Computed values

HISS gives the (10-10) surface of ZrAuIn in P-62m (18.7 Å film) (remark: doubtful: it includes the strain energy of another functional's geometry) a surface formation energy of 1.78 J/m².
r2SCAN+rVV10 predicts that a (001)-oriented manganese carbonate surface in P2/c, monoclinic (11.6 Å film) (remark: not the ground state) has a surface formation energy of 0.65 J/m².